Calculated properties

When Ta(NMe2)5 adsorbed on fluorinated bixbyite Y2O3(111), with 3.1 bridging F per nm² (coverage 0.52 per nm², intact) is calculated with RPBE-D3//r²SCAN+rVV10 (remark: not checked against measurements), the adsorption energy, defined as E(adsorbate/surface) − E(surface) − E(free adsorbate) is -1.08 eV.

When CoCl<sub>2</sub> adsorbed on a silicon-terminated CoSi<sub>2</sub>(111) slab precovered with 5.4 cobalt atoms per nm² (1.12 nm² cell) is calculated with r²SCAN+rVV10//rev-vdW-DF2 (remark: the same calculation in rev-vdW-DF2 missed its lab check on clean surfaces), the energy of adsorption (negative = exothermic) is -3.84 eV and the shift in adsorption energy vs. the clean surface (positive if weaker) is -0.85 eV.

We ran RPBE-D3//r²SCAN+rVV10 on hydroxylated monoclinic ZrO<sub>2</sub>(001) (7.5 bridging OH per nm²) with adsorbed NH<sub>2</sub> (coverage 0.93 per nm², intact) (remark: not checked against measurements) and found that its adsorption energy, defined as E(adsorbate/surface) − E(surface) − E(free adsorbate) is -0.83 eV.

When adsorbed NH<sub>3</sub> on a ruthenium (10-15) surface already covered with 1.8 ethylbenzene molecules per square nanometer (1.69 nm² cell, PhEt: ethylbenzene) is calculated with rev-vdW-DF2 (remark: this method missed its lab check on clean surfaces), the energy of adsorption (negative = exothermic) is -0.95 eV.